Computed values

hybrid DFT (HSE06) gives monoclinic NbTaK₂O₆ [Pm] (spin polarisation off) a volume of 12.8 Å³ per atom.

rev-vdW-DF2 gives Na2SeS4 [P21212] a volume of 24.8 Å³ per atom.

r2SCANh gives orthorhombic AlBi₃O₆ [Cmc2₁] a volume of 15.2 Å³ per atom.

r2SCANh gives trigonal ScY₂N₃ [P-3m1] a volume of 13.5 Å³ per atom.

r2SCAN+U gives monoclinic BaNiP₂O₇ (barium nickel pyrophosphate) [P2₁/c] a volume of 13.4 Å³ per atom.

hybrid DFT (HSE06) gives monoclinic Cu₂SiTe₃ [Cc] a volume of 26.3 Å³ per atom.

DFT (r2SCAN) gives Na2Lu4Si8PN17 [Cm] a volume of 11.8 Å³ per atom.

DFT (r2SCAN) predicts that cubic Ir₄Ag₄O₁₃ [F-43m] has a volume of 12.2 Å³ per atom.

DFT (r2SCAN) predicts that tetragonal Ga₄Ni₈Fe₂TiGe [P4/mmm] has a volume of 11.9 Å³ per atom.

DFT (r2SCAN) predicts that Ta5CN4 [Amm2] has a volume of 10.9 Å³ per atom.

DFT (r2SCAN) predicts that NaYOs3Si3 [P4/nmm] has a volume of 17.8 Å³ per atom.

PBE0 predicts that tetragonal GaTaO₄ (gallium tantalate) [I4₁md] has a volume of 10.8 Å³ per atom.